Calculated properties

Task: estimate the LAK result for Nb2Cd3Sb4 (P-43m).
Answer: average DOS within approximately ±0.4 eV of the Fermi level 0.660 states/eV per atom

Task: estimate the r²SCAN+rVV10 result for a Ta-for-Hf substitution in HfTiTe4 (P-3m1) (substitution level 1/4).
Answer: average DOS within approximately ±0.4 eV of the Fermi level 0.369 states/eV per atom

Task: estimate the rVV10 result for NbW3Se8 (Pmm2).
Answer: average DOS within approximately ±0.4 eV of the Fermi level 0.320 states/eV per atom

Task: estimate the GGA-PBE result for a Mn-for-Ni substitution in rammelsbergite (NiAs2) (Pnnm) (25% Mn doping).
Answer: average DOS within approximately ±0.4 eV of the Fermi level 0.342 states/eV per atom

Task: estimate the r²SCAN result for Hf3W3C2N4 (P321).
Answer: average DOS within approximately ±0.4 eV of the Fermi level 0.326 states/eV per atom and ΔE_mix vs. P-6m2 HfWN2 and P-6m2 HfWC2 -73.09 meV/atom

Q: What does GGA-PBEsol give for As substituting for Pb in Ga4PbSi (R3m) (1 in 4)?
A: The average DOS within approximately ±0.4 eV of the Fermi level is 0.382 states/eV per atom.

Task: estimate the GGA-PBEsol result for Ti4Ge2Ni3Si3 (C2).
Answer: average DOS within approximately ±0.4 eV of the Fermi level 0.776 states/eV per atom

Task: estimate the optB86b-vdW result for Mg3Al2Cd2 (Cm).
Answer: average DOS within approximately ±0.4 eV of the Fermi level 0.378 states/eV per atom

Task: estimate the RPBE result for a Ga-for-Si substitution (site 1 of 4) in IrPt3Si4 (Pm) (25% Ga doping).
Answer: average DOS within approximately ±0.4 eV of the Fermi level 0.189 states/eV per atom

Task: estimate the GGA-PBEsol result for neutral Fe on the Pt site in FeCo2Pt (Pmmm) (supercell size: 32 atoms).
Answer: average DOS within approximately ±0.4 eV of the Fermi level 1.133 states/eV per atom, DOS spin polarization near EF -46.43 %, net magnetic moment of the simulation cell (spin only) 53.01 Bohr magnetons and largest single-site spin moment (m_max) 2.735 Bohr magnetons

Task: estimate the GGA-PBEsol result for neutral Si on the Co site (site 2 of 2) in TiVCo2Si2 (Pmn21) (supercell size: 24 atoms).
Answer: average DOS within approximately ±0.4 eV of the Fermi level 0.735 states/eV per atom

Q: What does GGA-PBEsol give for neutral interstitial Ga in lacunar spinel GaNb4Se8 (supercell size: 26 atoms)?
A: The average DOS within approximately ±0.4 eV of the Fermi level is 0.401 states/eV per atom.